Simulation summary

Compound, Space group, Case, Functional, Remark, Result
α-Al2O3, -, "Pt_i center, charge +1, spin 1/2, about C1 symmetry, nucleus: Pt with 5 O at 2.02 to 2.31 Å and 1 Al at 2.19 Å, part of the defect and with the most spin", r2SCAN on HSE06 geometries, -, Voronoi spin population of the atom 0.646 electrons
GaP, -, "Pd_Ga center, charge 0, spin 3/2, about Td symmetry, nucleus: Ga with 4 P at 2.36 to 2.37 Å, 3.84 Å from the atom with the most spin, mean of 12 alike", hybrid DFT (HSE06), the ground state is unsure, Voronoi spin population of the atom 0.019 electrons; Np↑ − Np↓ in the atom's PAW sphere 0.007 electrons; atomic d spin population ρd (PAW sphere) 0.009 electrons
4H-SiC, No. 186, "complex of interstitial C and a vanadium dopant on a Si site, 4H polytype, charge +1, spin 1, on the quasi-cubic site of Si, about C3v symmetry, nucleus: Si with 4 C at 1.85 to 1.90 Å, 3.21 Å from the atom with the most spin, mean of 6 alike", PBEsol on HSE06 geometries, the ground state is unsure, Voronoi spin population of the atom 0.009 electrons
InGaZnO4, No. 10, "Rh_Ga center, Ga and Zn ordered in rows, charge -1, spin 1/2, about Cs symmetry, nucleus: Zn with 4 O at 1.95 to 1.99 Å, 3.14 Å from the atom with the most spin, mean of 2 alike", PBEsol on HSE06 geometries, -, Voronoi spin population of the atom 0.018 electrons
C, No. 227, "C_i-Mg_C pair, charge -1, spin 1/2, about Cs symmetry, nucleus: C with 4 C at 1.46 to 1.59 Å, 2.22 Å from the atom with the most spin, mean of 2 alike", r2SCAN on HSE06 geometries, -, Voronoi spin population of the atom 0.044 electrons
ZrSiO4, No. 141, "N_O-F_O pair, charge +1, spin 1/2, about Cs symmetry, nucleus: F with 1 Si at 1.66 Å and 2 Zr at 2.34 to 2.61 Å, part of the defect, 2.61 Å from the atom with the most spin", hybrid DFT (HSE06), -, Voronoi spin population of the atom -0.001 electrons
wurtzite GaN, P63mc, "Cd on Ga's site next to Zn on Ga's site, charge 0, spin 1, about C1 symmetry, nucleus: Ga with 4 N at 1.93 to 1.95 Å, 1.93 Å from the atom with the most spin, mean of 2 alike", DD-PBE0 on HSE06 geometries, -, Voronoi spin population of the atom -0.003 electrons
beta-Si3N4, -, "Mg_Si-C_Si pair, charge -1, spin 1/2, about C1 symmetry, nucleus: Si with 4 N at 1.68 to 1.75 Å, 3.24 Å from the atom with the most spin", hybrid DFT (HSE06), -, Voronoi spin population of the atom 0.004 electrons; spin-up minus spin-down s occupation in the atom's PAW sphere -0.001 electrons; Np↑ − Np↓ in the atom's PAW sphere -0.001 electrons; atomic d spin population ρd (PAW sphere) 0.004 electrons
Si, -, "Se_Si-Bi_Si pair, charge 0, spin 1/2, about C3v symmetry, nucleus: Si with 4 Si at 2.36 to 2.37 Å, 5.81 Å from the atom with the most spin, mean of 6 alike", hybrid DFT (HSE06), probably depends on the cell's size, Voronoi spin population of the atom 0.008 electrons; spin-up minus spin-down s occupation in the atom's PAW sphere 0.002 electrons; Np↑ − Np↓ in the atom's PAW sphere 0.001 electrons
m-HfO2, -, "S_O-Nb_Hf pair, charge 0, spin 1/2, on the O site with 3 Hf at a mean 2.08 Å, about C1 symmetry, nucleus: Hf with 7 O at 2.04 to 2.23 Å, 3.49 Å from the atom with the most spin", PBEsol on HSE06 geometries, -, Voronoi spin population of the atom 0.007 electrons
cubic Y2O3, -, "O_i-H_i pair, charge 0, spin 1/2, about C1 symmetry, nucleus: Y with 7 O at 2.25 to 2.36 Å, 2.25 Å from the atom with the most spin", PBEsol on HSE06 geometries, this charge is never the stable one, Voronoi spin population of the atom -0.005 electrons
A-La2O3, -, "V_O-F_O pair, charge -1, spin 1, on the O site with 6 La at a mean 2.73 Å and the O site with 4 La at a mean 2.39 Å, about Cs symmetry, nucleus: La with 6 O at 2.31 to 2.75 Å and 1 F at 2.93 Å, 3.71 Å from the atom with the most spin", hybrid DFT (HSE06), -, Voronoi spin population of the atom 0.133 electrons; spin-up minus spin-down s occupation in the atom's PAW sphere 0.004 electrons; Np↑ − Np↓ in the atom's PAW sphere 0.009 electrons; atomic d spin population ρd (PAW sphere) 0.033 electrons; f-projected spin magnetization within the atom's PAW sphere 0.013 electrons
zircon-type HfSiO4, -, "V_Hf-Si_Hf pair, charge 0, spin 1, about C1 symmetry, nucleus: Hf with 8 O at 1.99 to 2.37 Å, 2.37 Å from the atom with the most spin", DD-PBE0 on HSE06 geometries, -, Voronoi spin population of the atom -0.009 electrons
zinc-blende SiGe, F-43m, "Ga on Si's site next to interstitial H, an ordered alloy, charge -1, spin 1/2, about Cs symmetry, nucleus: Si with 1 H at 1.58 Å and 3 Ge at 2.37 Å, with the most spin", DD-PBE0 on HSE06 geometries, this charge is never the stable one; probably depends on the cell's size, Voronoi spin population of the atom 0.119 electrons
m-ZrO2, -, "Se_O center, charge -1, spin 1/2, on the O site with 3 Zr at a mean 2.09 Å, about C1 symmetry, nucleus: Zr with 7 O at 2.06 to 2.29 Å, 3.13 Å from the atom with the most spin", PBEsol on HSE06 geometries, -, Voronoi spin population of the atom 0.155 electrons
rutile SnO2, -, "Hg_Sn center, charge 0, spin 1, about D2h symmetry, nucleus: Sn with 6 O at 2.04 to 2.07 Å, 3.75 Å from the atom with the most spin, mean of 4 alike", r2SCAN on HSE06 geometries, -, Voronoi spin population of the atom 0.001 electrons
zinc-blende GaAs, F-43m, "Co on Ga's site, charge -1, spin 3/2, about Td symmetry, nucleus: Ga with 4 As at 2.45 to 2.46 Å, 8.01 Å from the atom with the most spin, mean of 12 alike", PBEsol on HSE06 geometries, -, Voronoi spin population of the atom 0.004 electrons
antiferrodistortive SrTiO3, -, "Cr_Ti center, charge 0, spin 1, about C1 symmetry, nucleus: Cr with 6 O at 1.80 to 2.01 Å, part of the defect and with the most spin", r2SCAN on HSE06 geometries, some of the distortion may be the host's own, Voronoi spin population of the atom 1.871 electrons
monoclinic Ga2O3, -, "Sn_Ga-Fe_Ga pair, charge +1, spin 5/2, on the Ga site with 6 O at a mean 2.00 Å and the Ga site with 6 O at a mean 2.00 Å, about C1 symmetry, nucleus: Sn with 6 O at 2.01 to 2.10 Å, part of the defect, 3.19 Å from the atom with the most spin", hybrid DFT (HSE06), -, Voronoi spin population of the atom 0.000 electrons
HfZrO4, Pc, "Al on Zr's site next to W on Hf's site, polar orthorhombic phase, Hf and Zr in alternate (001) planes, charge -1, spin 1, about C1 symmetry, nucleus: W with 7 O at 2.02 to 2.27 Å, part of the defect and with the most spin", PBEsol on HSE06 geometries, -, Voronoi spin population of the atom 1.385 electrons
α-quartz SiO2, P3221, "S on O's site next to interstitial O, charge +1, spin 1/2, about C1 symmetry, nucleus: S with 1 O at 1.57 Å and 1 Si at 2.17 Å, part of the defect and with the most spin", PBEsol on HSE06 geometries, -, Voronoi spin population of the atom 0.624 electrons
Si2N2O, Cmc21, "F on O's site next to P on Si's site, charge +1, spin 1/2, about C1 symmetry, nucleus: P with 3 N at 1.64 to 1.65 Å, part of the defect and with the most spin", hybrid DFT (HSE06), -, Voronoi spin population of the atom 0.534 electrons; spin-up minus spin-down s occupation in the atom's PAW sphere 0.086 electrons; Np↑ − Np↓ in the atom's PAW sphere 0.232 electrons; atomic d spin population ρd (PAW sphere) 0.033 electrons
wurtzite AlN, P63mc, "Si on Al's site next to Y on Al's site, charge 0, spin 1/2, about C1 symmetry, nucleus: Y with 5 N at 2.15 to 2.92 Å, part of the defect, 2.96 Å from the atom with the most spin", DD-PBE0 on HSE06 geometries, -, Voronoi spin population of the atom 0.188 electrons
InP, -, "H_i center, charge 0, spin 1/2, about C3v symmetry, nucleus: P with 1 H at 1.46 Å and 3 In at 2.57 Å, 3.02 Å from the atom with the most spin", PBEsol on HSE06 geometries, this charge is never the stable one, Voronoi spin population of the atom 0.084 electrons